DFT results

Compound & Symmetry & System & Method & Electronic density of states near the Fermi level (within about 0.4 eV) [states/eV per atom] \\
\hline
orthorhombic Sn₂GeSi & Pmm2 & Sb_Ge, doped with 25% antimony & PBE+D3(BJ) & 0.173 \\